DFT results

With DFT-r2SCAN, we obtain for Sn replacing Sb (Sn_Sb) in Ni2AuInSb (nickel gold indium antimonide) in P3m1, No. 156 (on 1 of 6 sublattice sites) a lattice parameter a of 4.255 Å, a length of lattice vector c of 5.409 Å, a ⟨dNN⟩ (dopant site, 6-fold coordination) of 2.576 Å and a ΔV_atom/V_atom of -0.140 %. With DFT-PBEsol, we obtain for a (101) slab of La2YSb2 (lanthanum yttrium antimonide) in P4/mbm, No. 127 (slab thickness = 7.7 Å) an E_surf of 1.2 J m-2. Calculations on Ge replacing Tl (Ge_Tl) in O6 Sb1 Sr2 Tl1 in R-3, No. 148 (on 1 of 4 sublattice sites) with DFT-r2SCAN yield a substitution energy E_sub of -1.8 eV. Calculations on a neutral vacant Ir site (Va_Ir) in Ca-Ir-In compound CaIr2In7 in I4/mmm, No. 139 (pure-element reservoirs, 30-atom supercell) with SevenNet-l3i5 (machine-learned potential) yield a defect formation enthalpy ΔHf of 0.6 eV. Calculations on a neutral vacant C site (Va_C) (site 2 of 2) in Hf7C3 (hafnium carbide) in R-3m, No. 166 (supercell of 30 atoms) with DFT-HSE06 yield a mean density of states in a window of roughly ±0.4 eV centred on EF of 0.451 states/eV per atom. With MVS, we obtain for AgS2 (silver sulfide) in Fmmm, No. 69 a mean density of states in a window of roughly ±0.2 eV centred on EF of 0.147 states/eV per atom. Calculations on a (110) thin film of Mg-Zn-Ga compound Mg4ZnGa (approximately 12 Å thick) with r2SCAN-L yield a WF of 3.8 eV. With DFT-r2SCAN, we obtain for S substituting for O (6-fold site) in Ba3SrTa2O9 in P-3m1 (1 in 27) a calculated largest Eg near the Fermi energy of 3.739 eV and a calculated highest occupied to lowest unoccupied eigenvalue gap of 3.739 eV. Calculations on Au substituting for Hg in AgHg2BS4 in Pmn21 (1 in 8) with r2SCAN+D4 yield a substitution energy E_sub of 1.0 eV. Calculations on ordered K1.75Li0.25O in P-43m, No. 215 with DFT-HSE06 yield a formation energy from the elements of -1.0 eV atom⁻¹. With WC, we obtain for N1 O1 Zr3 in R3c, No. 161 (remark: doubtful: it includes the strain energy of another functional's geometry) an enthalpy of mixing ΔH_mix from the R-3c end members Zr3O2 and Zr3N2 of -11.07 meV per atom. With DFT (LDA), we obtain for a neutral Sb antisite on the Te site (Sb_Te) (4-fold site) in a sheet of Sb2 Te5 (supercell of 35 atoms) a WF of 5.0 eV. Calculations on Lu replacing U (Lu_U) in U-V compound UV2 in Fd-3m, No. 227 (on 1 of 8 sublattice sites) with DFT-r2SCAN yield a lattice parameter a of 7.297 Å, a ⟨dNN⟩ (dopant site, 16-fold coordination) of 3.086 Å and a ΔV_atom/V_atom of 1.270 %. With DFT-r2SCAN, we obtain for a (101) slab of Mo-Ru-Al compound MoRu3Al2 in P4/mmm, No. 123 (slab thickness = 8.5 Å) a mean density of states in a window of roughly ±0.2 eV centred on EF of 0.690 states/eV per atom. With DFT-PBEsol, we obtain for Au replacing Cd (Au_Cd) (site 1 of 2) in BeCd3Te4 (beryllium cadmium telluride) in I-42m, No. 121 (on 1 of 15 sublattice sites) (remark: doubtful: the moment doesn't fit the electron count, so bands are partly filled on this k-mesh) a cell spin magnetic moment of 0.558 μB and a largest local spin magnetic moment μ_spin of 0.072 μB. With HSEsol, we obtain for C replacing N (C_N) (site 4 of 4) in TiMo7N8 (titanium molybdenum nitride) in P-6m2, No. 187 (doped with 12.5% carbon) a mean density of states in a window of roughly ±0.4 eV centred on EF of 0.355 states/eV per atom. Calculations on InNiGe in F-43m with DFT-PBEsol yield a bulk elastic modulus of 104 GPa. Calculations on a (001) slab of Ca-La-Ni-Ga compound CaLa2Ni4Ga2 in C2/m, No. 12 (slab thickness = 8.0 Å) with MS-B86bl yield a mean density of states in a window of roughly ±0.2 eV centred on EF of 0.622 states/eV per atom. With DFT-PBEsol, we obtain for the Ag-Cu-Al compound Ag2Cu5Al5 in P3m1, No. 156 a mean density of states in a window of roughly ±0.4 eV centred on EF of 0.333 states/eV per atom. Calculations on ZnMn2SnO6 in R3 with DFT-r2SCAN yield a lattice parameter a of 5.157 Å and a length of lattice vector c of 14.02 Å. Calculations on MgFeNi2C (magnesium iron nickel carbide) in P4/mmm, No. 123 with DFT-PBEsol yield a magnetic moment of 0.0 μB per atom. Calculations on C replacing Ge (C_Ge) (site 2 of 2) in ordered Sn0.125Ge0.25Si0.625 in Pmm2, No. 25 (on 1 of 8 sublattice sites) with DFT-r2SCAN yield a calculated highest occupied to lowest unoccupied eigenvalue gap of 0.162 eV. With DFT-PBEsol, we obtain for Ba4SnF10 (barium tin fluoride) in I4/m, No. 87 (remark: without LO-TO splitting) a highest optical phonon frequency at Γ of 309 cm⁻¹. Calculations on a (0001) slab of InSnI3 (indium tin iodide) in R-3, No. 148 (slab thickness = 7.8 Å) with DFT-PBEsol yield an E_surf of 0.1 J m-2.